DFT results

* gaseous Ti(O)H⁻, triplet, anion of: hydridooxotitanium: ωB97X-D3(BJ) Ti–O distance 1.648 Å, Ti–H distance 1.866 Å, H-Ti-O bond angle 120 degrees